First-principles data

Formula & Space group & Theory & Formation energy per atom [eV atom⁻¹] \\
\hline
RhPdH$_{2}$ & P4/nmm & PBEsol & -0.09 \\
KScTe$_{2}$ & R3m & r2SCAN+rVV10 & -1.47 \\
Cs$_{2}$SrBr$_{4}$ & I$\bar{4}$2d & r2SCAN+rVV10 & -2.17 \\
PbSbTe$_{2}$ & P4/mmm & r2SCAN & -0.19 \\
Ba$_{6}$N$_{3}$ClF$_{2}$ & P$\bar{3}$m1 & r2SCAN+rVV10 & -1.90 \\
strontium zinc tungstate & Fm$\bar{3}$m & r2SCAN+rVV10 & -2.76 \\
LiAsF6 & R-3 & r2SCAN+rVV10 & -2.63 \\
BaMgPt & Pnma & LDA & -0.69 \\